PET-OMat-S+D3(BJ) (machine-learned potential) run on 1T-HfSe2 (P-3m1), +3% shear strain between [11-20] and [0001] finished: strain energy E_s = 1.151 meV/atom, shear stress τ = 0.497 GPa
PET-OMat-S (machine-learned potential) run on CaIn2 (P63/mmc), +1.5% biaxial strain in the (10-10) plane, other dimensions held finished: strain energy E_s = 3.212 meV/atom, average in-plane normal stress (+ tensile, − compressive) = 1.187 GPa
MACE-MPA-0 (machine-learned potential) run on RuFe (Cm), (001)-plane biaxial strain: -1% finished: strain energy E_s = 2.212 meV/atom, average in-plane normal stress (+ tensile, − compressive) = -2.890 GPa
CHGNet 0.3.0 (machine-learned potential) run on β-tungsten diphosphide, (100) biaxial strain, ε_∥ = +1%, ε_⊥ = 0 finished: strain energy E_s = 2.203 meV/atom, average in-plane normal stress (+ tensile, − compressive) = 2.339 GPa
PET-MAD-S 1.6 (machine-learned potential) run on HfSSe (R3m), [1-100] axis strained by +2%, remaining dimensions unchanged finished: strain energy E_s = 2.438 meV/atom, σ_uniaxial (tensile > 0) = 1.625 GPa
PET-OMat-S (machine-learned potential) run on FeNiB2 (P21/m), +0.8% uniaxial strain along [001] finished: strain energy E_s = 0.371 meV/atom, σ_uniaxial (tensile > 0) = 1.893 GPa
MACE-MPA-0 (machine-learned potential) run on Zr2Rh2BiSb (R3m), +1% uniaxial strain along [0001] finished: strain energy E_s = 1.133 meV/atom, σ_uniaxial (tensile > 0) = 1.681 GPa
DFT (PBE) run on ordered Sn0.5Si0.5O2 (Pmn2_1), (001)-plane biaxial strain: +2.4% finished: strain energy E_s = 12.35 meV/atom, average in-plane normal stress (+ tensile, − compressive) = 8.213 GPa
PET-OMat-S (machine-learned potential) run on TiPt2NiSi4 (Pm), (010)-plane biaxial strain: +1.6% finished: strain energy E_s = 2.737 meV/atom, average in-plane normal stress (+ tensile, − compressive) = 2.007 GPa
EAM (force field) run on C15 MgCu2, (111)-plane biaxial strain: -2.25% finished: strain energy E_s = 8.671 meV/atom, average in-plane normal stress (+ tensile, − compressive) = -4.210 GPa
SevenNet-0+D3(BJ) (machine-learned potential) run on Cd3In2GeO8 (Cm), (001)-plane biaxial strain: -0.5% finished: strain energy E_s = 0.276 meV/atom, average in-plane normal stress (+ tensile, − compressive) = -0.652 GPa
SevenNet-l3i5 (machine-learned potential) run on W2Ni3Si (P6_3/mmc), -1.5% [0001] uniaxial strain finished: strain energy E_s = 2.563 meV/atom, σ_uniaxial (tensile > 0) = -4.498 GPa
PET-MAD-S 1.6 (machine-learned potential) run on ordered Mg0.5Zn0.5Se (P-4m2), (100) biaxial strain, ε_∥ = +1%, ε_⊥ = 0 finished: strain energy E_s = 1.896 meV/atom, average in-plane normal stress (+ tensile, − compressive) = 1.217 GPa
DFT (PBE) run on Si5C3 (P-43m), (001) biaxial strain, ε_∥ = +3%, ε_⊥ = 0 finished: strain energy E_s = 23.61 meV/atom, average in-plane normal stress (+ tensile, − compressive) = 9.880 GPa
PET-OMAD-S (machine-learned potential) run on CoWP (Pnma), shear strain of +3.6% between the [001] and [100] directions finished: strain energy E_s = 5.754 meV/atom, shear stress τ = 4.495 GPa
DFT (PBEsol) run on Sr2SnTiO6 (Fm-3m), +2.4% uniaxial strain along [110] finished: strain energy E_s = 5.209 meV/atom, σ_uniaxial (tensile > 0) = 5.707 GPa
MACE-MPA-0 (machine-learned potential) run on Cu2Mn2AsSb (P4mm), -1.2% [001] uniaxial strain (remark: not the ground state) finished: strain energy E_s = 0.623 meV/atom, σ_uniaxial (tensile > 0) = -1.026 GPa
MACE-MPA-0 (machine-learned potential) run on MgCdZnO3 (Cm), (001)-plane biaxial strain: +0.5% finished: strain energy E_s = 0.265 meV/atom, average in-plane normal stress (+ tensile, − compressive) = 0.616 GPa
PW91 run on α-cristobalite silica (P4_12_12), (100) biaxial strain, ε_∥ = +2%, ε_⊥ = 0 finished: strain energy E_s = 1.995 meV/atom, average in-plane normal stress (+ tensile, − compressive) = 1.151 GPa
PET-OMat-S (machine-learned potential) run on thortveitite-type manganese pyrovanadate, (100)-plane biaxial strain: +1% finished: strain energy E_s = 0.841 meV/atom, average in-plane normal stress (+ tensile, − compressive) = 1.055 GPa
PET-OMat-S+D3(BJ) (machine-learned potential) run on AuGaGeSe4 (I-4), shear strain of +6.75% between the [001] and [100] directions finished: strain energy E_s = 9.862 meV/atom, shear stress τ = 1.955 GPa
DFT (PBE) run on zinc-blende GaN (F-43m), +2.4% biaxial strain in the (110) plane finished: strain energy E_s = 15.54 meV/atom, average in-plane normal stress (+ tensile, − compressive) = 8.416 GPa
PET-OMAD-S (machine-learned potential) run on 2H-CuInO2 (P63/mmc), +2.4% shear strain between [11-20] and [0001] finished: strain energy E_s = 0.355 meV/atom, shear stress τ = 0.390 GPa
PET-OMAD-S (machine-learned potential) run on TiWSi4 (F222), +1.6% biaxial strain in the (001) plane, other dimensions held finished: strain energy E_s = 8.082 meV/atom, average in-plane normal stress (+ tensile, − compressive) = 5.705 GPa
SevenNet-0 (machine-learned potential) run on Ge2ZrTiO6 (R3m), +2.4% [0001] uniaxial strain finished: strain energy E_s = 2.093 meV/atom, σ_uniaxial (tensile > 0) = 1.977 GPa
MACE-MPA-0 (machine-learned potential) run on Zn2SSe (Cm), +0.5% biaxial strain in the (100) plane finished: strain energy E_s = 0.451 meV/atom, average in-plane normal stress (+ tensile, − compressive) = 0.652 GPa
DFT (PBE) run on ordered GeTe0.5Se0.5 (R3m), (0001)-plane biaxial strain: -2% finished: strain energy E_s = 6.183 meV/atom, average in-plane normal stress (+ tensile, − compressive) = -1.921 GPa
DFT (PBE) run on ordered Sn0.1Si0.4Ge0.5 (Cm), +4.5% [001] uniaxial strain finished: strain energy E_s = 19.33 meV/atom, σ_uniaxial (tensile > 0) = 5.825 GPa
LAK run on Si2CGe (P-4m2), -1% uniaxial strain along [110] finished: strain energy E_s = 1.077 meV/atom, σ_uniaxial (tensile > 0) = -2.088 GPa
MACE-MPA-0 (machine-learned potential) run on IrRhPd2 (C2/m), -2% uniaxial strain along [001] finished: strain energy E_s = 5.783 meV/atom, σ_uniaxial (tensile > 0) = -6.338 GPa
DFT (PBE) run on CdZnO2 (P3m1), -2.25% biaxial strain in the (0001) plane finished: strain energy E_s = 7.383 meV/atom, average in-plane normal stress (+ tensile, − compressive) = -3.584 GPa
PW91 run on ordered Sn0.25Si0.75 (P3m1), (0001)-plane biaxial strain: -1.6% finished: strain energy E_s = 6.169 meV/atom, average in-plane normal stress (+ tensile, − compressive) = -2.623 GPa